Computed values

HSE06 predicts that a substitutional Cl impurity at the Se site (Cl_Se) (site 1 of 2) in monoclinic scandium(III) selenide (Sc₂Se₃) [C2/m, No. 12] (1 of 18 replaced) (remark: doubtful: it includes the strain energy of another functional's geometry) has a substitution energy E_sub of 0.1 eV.
HSE06 gives a substitutional Si impurity at the Ga site (Si_Ga) (next to 12 Ga) in cubic Ga₇Hf [Fm3̄m, No. 225] (1 of 28 replaced) (remark: doubtful: it includes the strain energy of another functional's geometry) a substitution energy E_sub of 0.8 eV.
MS-B86bl gives Ag substituting for Pb in PbHgSSe [P3m1] (1 in 9) (remark: doubtful: it includes the strain energy of another functional's geometry) a substitution energy E_sub of 1.5 eV.
HSE06 gives a substitutional Ru impurity at the Zr site (Ru_Zr) in monoclinic zirconium germanate (ZrGeO₄) [C2/c, No. 15] (1 of 4 replaced) (remark: doubtful: it includes the strain energy of another functional's geometry) a substitution energy E_sub of 10.2 eV.
PET-OMat-S (machine-learned potential) gives a substitutional Zr impurity at the vanadium site (Zr_V) in trigonal MoVTa₂C₂ [P3m1, No. 156] (1 of 4 replaced) a substitution energy E_sub of 0.2 eV.
HSE06+D3(BJ) gives a substitutional Sb impurity at the Se site (Sb_Se) in monoclinic Hg₂CdS₂Se [C2, No. 5] (1 of 4 replaced) (remark: doubtful: it includes the strain energy of another functional's geometry) a substitution energy E_sub of 1.6 eV.
r2SCAN+D3(BJ) predicts that a substitutional Ba impurity at the Cs site (Ba_Cs) in tetragonal VCs₂Cl₄Br₂ [I4/mmm, No. 139] (1 of 8 replaced) (remark: doubtful: the reference from which the result counts may be unsound) has a substitution energy E_sub of -3.6 eV.
PBEsol gives a substitutional S impurity at the O site (S_O) in rhombohedral RhMgSr₂O₆ [R3̄, No. 148] (1 of 18 replaced) (remark: not the ground state; doubtful: the cell isn't fully relaxed) a substitution energy E_sub of 2.6 eV.
r2SCAN gives a substitutional Ga impurity at the In site (Ga_In) in hexagonal In₂FeY₆ [P6̄2m, No. 189] (1 of 6 replaced) a substitution energy E_sub of 0.1 eV.
PBEsol gives a substitutional As impurity at the N site (As_N) (site 1 of 3) in orthorhombic TiMg₂SiN₄ [Pmn2₁, No. 31] (1 of 16 replaced) a substitution energy E_sub of 4.0 eV.
PBEsol gives O substituting for F in a sheet of AcFBrI (1 in 9) a substitution energy E_sub of 2.8 eV.
HSE06 predicts that a substitutional Fe impurity at the Mo site (Fe_Mo) in trigonal dimolybdenum carbide (Mo₂C) [P3̄1m, No. 162] (1 of 18 replaced) has a substitution energy E_sub of 0.6 eV.
r2SCAN+rVV10 predicts that a substitutional Ni impurity at the Pt site (Ni_Pt) in L12 InPt₃ [Pm3̄m, No. 221] (1 of 24 replaced) (remark: doubtful: it includes the strain energy of another functional's geometry) has a substitution energy E_sub of 0.5 eV.
r2SCAN predicts that In substituting for Cd (site 2 of 2) in Mg3Cd3Zn2Se8 [P-4] (1 in 6) has a substitution energy E_sub of 1.1 eV.
MS1 gives a substitutional Te impurity at the Sb site (Te_Sb) (site 3 of 3) in tetragonal Ga₇As₂Sb₅ [I4̄m2, No. 119] (1 of 10 replaced) (remark: doubtful: it includes the strain energy of another functional's geometry) a substitution energy E_sub of 0.4 eV.
vdW-DF2 gives a substitutional Ag impurity at the Mn site (Ag_Mn) (5-fold site) in tetragonal manganese(II) nitride (Mn₃N₂) [I4/mmm, No. 139] (1 of 24 replaced) (remark: doubtful: it includes the strain energy of another functional's geometry) a substitution energy E_sub of 3.0 eV.